First-principles data

[DFT-LDA] zinc blende ZnO with Sn on 4.17% of the cation sites and compensating vacancies on 4.17% of the cation sites, stress-free, one quasi-random Zn44Sn2O48 cell (remark: not checked against measurements): lattice parameter a = 4.504 Å